{"compound": "ZnCdMgSe2S", "space_group": "No. 1", "system": "P1 order with 56% unlike pairs", "method": "r2SCAN meta-GGA", "E_form [eV atom⁻¹]": -1.04}
{"compound": "SnFeNa2Se4", "space_group": "No. 82", "method": "HSE06 hybrid DFT", "remark": "not the ground state", "computed electronic band gap [eV]": 2.04}
{"compound": "Zn2Mg2HgSTe4", "space_group": "No. 1", "system": "on the lattice of HgZn2Cd2STe4", "method": "HLE16", "computed electronic band gap [eV]": 1.74}
{"compound": "Au2TlSb", "space_group": "No. 123", "method": "r2SCAN meta-GGA", "volume per atom [Å³/atom]": 24.0}